First-principles data

| Formula | System | Functional | Remark | Shortest bond from adsorbate Si to surface Co [Å] | Shortest bond from adsorbate Si to surface Si [Å] |
|---|---|---|---|---|---|
| atomic Si adsorbed on Co/Si-terminated CoSi(100) precovered with 7.7 O per nm² | 1.17 nm² cell | rev-vdW-DF2 | the layer rearranges into a lower form than its reference; the layer has a lower arrangement that the search missed | 2.35 | 2.36 |